r²SCAN run on CsAu₂As in Fd3̄m, #227 finished: net moment = 0.00 μB/atom